a collision-limit estimate on r2SCAN-D4//PBE0-D3(BJ) run on gas-phase reaction SnHCl3 → SnCl3 + H (remark: not checked against measurements) finished: maximum possible log10 k∞ at 200 °C, k∞ in s⁻¹ = -13.7, maximum possible log10 k∞ at 300 °C, k∞ in s⁻¹ = -8.4, maximum possible log10 k∞ at 400 °C, k∞ in s⁻¹ = -4.6